Computed values

1. clean Cu2O(111) slab, O atom (bonded to C; accepting an H bond from O) of intact adsorbed hexafluoroacetylacetone (enol), adsorbed at a surface density of 0.81 × 10¹⁴ per cm²: r2SCAN ΔSCF on r2SCAN+rVV10 geometries (remark: its lab check passed, but had no case like this; another termination may be more stable; the surface is metastable, as it has a lower form; includes a rearrangement of the slab; at best metastable, as a reacted form is lower) initial-state part of the O 1s shift (relative to the substrate's own line) -0.68 eV
2. interstitial H close to the interface of HfO2 on the In-terminated (001) surface of InP, 4.5 Å into the InP from interface 2, the lower cation-terminated (001) face of InP against HfO2, bonded to 1 H at charge +1, bonded to 1 In at charge -1: HISS (remark: one site in one model; the defect moves or rebonds away from this site; its depth differs with its charge; the same calculation in HSE06 missed its lab check) effective correlation energy U (charge 0) -2.09 eV
3. monolayer Ga2SSe2 in the α-In2Se3 structure with atomic sequence Se–Ga–S–Ga–Se from bottom to top, in a form that is polar, but stacked as AbBaC, on its own relaxed lattice: DFT (r2SCAN) (remark: not checked against measurements) energy relative to the polar form 11.51 meV per 5-atom cell
4. AlN, complex formed by aluminum-site lithium and nitrogen-site oxygen, charge 0, spin 1/2, about Cs symmetry, nucleus: Li with 3 N at 1.92 to 2.35 Å and 1 O at 2.03 Å, part of the defect, 2.35 Å from the atom with the most spin: hybrid DFT (HSE06) principal ⁷Li hyperfine value (smallest in size) -2.70 MHz, principal ⁷Li hyperfine value (middle in size) -10.6 MHz, principal ⁷Li hyperfine value (largest in size) -11.0 MHz
5. wurtzite GaN [P63mc], Ge on Ga's site next to interstitial N, charge +1, spin 1/2, about C1 symmetry, nucleus: Ga with 4 N at 1.91 to 1.94 Å, 2.64 Å from the atom with the most spin: r2SCAN on HSE06 geometries quadrupole coupling eQVzz/h of ⁶⁹Ga 28.3 MHz, net spin on the atom (in its Voronoi cell) 0.018 electrons
6. zinc-blende InP [F-43m], Tc on In's site, net spin 1 μB at charge +1 and 0 μB at charge 0: DD-r2SCAN transition level above valence band (+1/0) 0.47 eV, transition level below conduction band (+1/0) 1.01 eV
7. isolated Sn adatom at the B-type step (triangular microfacet) on Hf(0001): transition-state theory on RPBE with PBEsol's prefactor (remark: the same calculation in r2SCAN+rVV10 missed its lab check on barriers; the program warned about an electronic state; the prefactor is assumed, and may be tenfold off) rate per path of descending the step by exchange (25 °C) 1.2e+09 s⁻¹, rate per path of descending the step by exchange (100 °C) 5.1e+09 s⁻¹, rate per path of descending the step by exchange (250 °C) 2.8e+10 s⁻¹, rate per path of descending the step by exchange (400 °C) 7.1e+10 s⁻¹
8. orthorhombic MoCo2B4 [Immm, no. 71]: RPBE + Boltzmann transport (remark: the same calculation in r2SCAN missed its lab check) electron mean free path at 295 K, as ρλ over the phonon-limited resistivity (along a) 12.1 nm, electron mean free path at 295 K, as ρλ over the phonon-limited resistivity (along b) 11.8 nm, electron mean free path at 295 K, as ρλ over the phonon-limited resistivity (along c) 13.8 nm, current-weighted electron mean free path at 295 K (along a) 13.9 nm, current-weighted electron mean free path at 295 K (along b) 13.2 nm, current-weighted electron mean free path at 295 K (along c) 14.9 nm
9. the reaction Mo(PF3)2* → Mo(PF3)* + PF3* on Si-terminated Mo5Si3(110): r2SCAN+rVV10//rev-vdW-DF2 (remark: this method puts whole depositions too far uphill; a ligand is bound by another atom than usual) reaction energy (each species adsorbed separately) 0.28 eV
10. hydroxylated HfO2(001) of the monoclinic phase, with 7.6 bridging OH groups per nm², reaction O-H* + O-SiH2(NEt2)* → (O)2SiH2* + HNEt2 (later ligand exchange; following O-H* + SiH2(NEt2)2 → O-SiH2(NEt2)* + HNEt2; the grafted Si is bonded to one O of the surface), 1.06 nm² supercell: r2SCAN+rVV10 change in the cell's outward dipole (after the step, with any gaseous product gone, from the surface before the step) -0.28 e Å
11. tetragonal HfSiO4 [I41/amd, no. 141], complex formed by hafnium-site lanthanum and a vacant oxygen site, charge 0, spin 1/2, about Cs symmetry, nucleus: Hf with 7 O at 2.04 to 2.25 Å, 3.16 Å from the atom with the most spin: PBEsol on HSE06 geometries (remark: this charge is never the stable one; the isotropic part lacks core polarization) isotropic ¹⁷⁷Hf hyperfine coupling a -0.41 MHz, axial ¹⁷⁷Hf hyperfine coupling b (A∥ = a + 2b) 2.48 MHz
12. (2×1)-reconstructed Si0.5Ge0.5(100) surface with every dimer atom capped by a single H, recoil ejection of GeH from the surface, kick 50° from the outward normal at a random open azimuth to the group GeH as a whole, which has 2 Ge-Ge and 1 Ge-Si bonds to the surface and whose Ge lies 1.45 Å below the highest atom, 1.22 nm² cell at 0 K: DFT (r2SCAN) (remark: Bader's method divides the host's own bonds unreliably) Bader charge of the kicked Ge (before the kick) 0.20 e, mean Bader charge of the Ge bonded to it (before the kick) -0.21 e, mean Bader charge of the Si bonded to it (before the kick) 0.81 e